Simulation summary

crystal; system; functional; remark; thermodynamic charge-state transition energy (-1/-2) measured from the valence band top of 4H-SiC [eV]
interstitial C near the SiO2/4H-SiC interfaces on both polar faces; 2.4 Å into the 4H-SiC from interface 2, the C face, (000-1), of 4H-SiC against SiO2, bonded to 2 C at charge +2, bonded to 2 C + 2 Si at charge -2; r2SCAN; "one site in one model; one charge is only metastable; the same calculation in HSE06 missed its lab check"; 2.86